DFT results

chalcopyrite ZnSiP2 (I-42d), temperature: 300, mass of: Si, mass: 72.6 by Boltzmann equation in r2SCAN, with Si's mass set to 72.6 → mean lattice thermal conductivity at 300 K by the Boltzmann equation in r2SCAN, with one element's mass changed 41.77 W/(m K), lattice thermal conductivity in its best direction at 300 K by the Boltzmann equation in r2SCAN, with one element's mass changed 42.24 W/(m K), lattice thermal conductivity in its worst direction at 300 K by the Boltzmann equation in r2SCAN, with one element's mass changed 41.54 W/(m K), ratio of the best direction's lattice thermal conductivity to the worst's at 300 K by the Boltzmann equation in r2SCAN, with one element's mass changed 1.02, mean lattice thermal conductivity with one isotope of each element at 300 K by the Boltzmann equation in r2SCAN, with one element's mass changed 43.73 W/(m K), mean width of the phonons, as a share of their frequency, at 300 K by the Boltzmann equation in r2SCAN, with one element's mass changed 0.82 %
MgFeGaO4 (Imma) by DFT (r2SCAN) → formation energy -2.18 eV/atom